DFT results

- RuCl2(CO)2(a) → RuCl2(CO)(a) + CO(a) on chlorine-precovered ruthenium (0001) at 5.9 Cl nm⁻², 1.02 nm² cell: RPBE//rev-vdW-DF2 (remark: an adsorbed state may be short-lived; the barrier may be too high, as the path starts above the reactants' lowest state; the saddle has no imaginary mode on a rigid slab; the barrier may be too low, as DFT didn't follow the whole path; an earlier saddle may be higher) reverse activation barrier from the separately adsorbed products 1.89 eV
- reaction Al(CH3)2* → Al(CH3)* + CH3* on Al/Ni-terminated NiAl(110) precovered with 6.4 CH per nm², 0.94 nm² cell: r²SCAN+rVV10//rev-vdW-DF2 (remark: the same calculation in rev-vdW-DF2 missed its lab check on clean surfaces' barriers; the layer rearranges into a lower form than its reference; the layer has a lower arrangement that the search missed) reverse activation barrier from the separately adsorbed products 0.49 eV
- the reaction Al(N(CH3)3)* → Al* + N(CH3)3* on Rh(111) precovered with 9.9 AlCl per nm², 1.01 nm² cell: RPBE//rev-vdW-DF2 (remark: the layer rearranges into a higher form than its reference, and a lower one may exist; the saddle has no imaginary mode on a rigid slab; the surface itself rearranges) reverse activation barrier from the separately adsorbed products 1.05 eV
- splitting of chemisorbed HF into fluorine and hydrogen adatoms on Ir(211) pre-covered by fluorine at 14.6 atoms/nm², 1.09 nm² cell: r²SCAN+rVV10//rev-vdW-DF2 (remark: the same calculation in rev-vdW-DF2 missed its lab check on clean surfaces' barriers; the layer rearranges into a higher form than its reference, and a lower one may exist; the layer has a lower arrangement that the search missed; only an estimate, as no saddle converged) reverse activation barrier from the separately adsorbed products 0.50 eV